CaGa₂Al (space group Pnma, #62) was studied in HSE (remark: doubtful: it includes the strain energy of another functional's geometry), where its formation energy equals -0.42 eV/atom.

Al5P3As2 (space group Cm) was studied in PET-OMat-S (machine-learned potential), where its formation energy equals -0.56 eV/atom.

Within DFT-LDA, ordered RhIn₀.₂Al₀.₈ (space group P4/mmm, #123) (remark: doubtful: it includes the strain energy of another functional's geometry) is found to have a formation energy of -0.97 eV/atom.

Within r²SCAN, LaPt₄CuGa₂ (space group R-3m, #166) is found to have a formation energy of -0.78 eV/atom.

Within GGA-PBEsol, Ga6AlInAs6Sb2 (space group Pm) is found to have a formation energy of -0.24 eV/atom.

Mg₂LaZn₂Sn₂ (space group R-3m, #166) was studied in HSE (remark: doubtful: it includes the strain energy of another functional's geometry), where its formation energy equals -0.35 eV/atom.

Within MACE-MPA-0 (machine-learned potential), Ag2Au6Ga2Sb (space group Cm) is found to have a formation energy of -0.07 eV/atom.

Within DFT-LDA, In4GaP4Sb (space group Imm2) (remark: doubtful: it includes the strain energy of another functional's geometry) is found to have a formation energy of -0.18 eV/atom.

Mn2HfWO8 (space group Cmmm) was studied in GGA-PBEsol (remark: not the ground state), where its formation energy equals -2.25 eV/atom.

Within r2SCAN+rVV10, Zr₄VIrGa₂ (space group I4/mmm, #139) (remark: doubtful: it includes the strain energy of another functional's geometry) is found to have a formation energy of -0.51 eV/atom.

Ba₈Sr₆Ir (space group R-3, #148) was studied in GGA-PBEsol, where its formation energy equals -0.06 eV/atom.

Within GAM, Ta₅Nb₃Mn₄In₄ (space group I4mm, #107) (remark: doubtful: it includes the strain energy of another functional's geometry) is found to have a formation energy of 0.21 eV/atom.

Sc4PdZnGa2 (space group R-3m) was studied in DFT-LDA (remark: doubtful: it includes the strain energy of another functional's geometry), where its formation energy equals -0.67 eV/atom.

Within r²SCAN, Nb₃MoRu₂ (space group P4/mmm, #123) is found to have a formation energy of -0.26 eV/atom.

Within SOGGA, TaNb₂W₅ (space group Cmcm, #63) (remark: doubtful: it includes the strain energy of another functional's geometry) is found to have a formation energy of -0.07 eV/atom.

Hf3ZrIr4Ni4 (space group Cm) was studied in GGA-PBEsol, where its formation energy equals -0.65 eV/atom.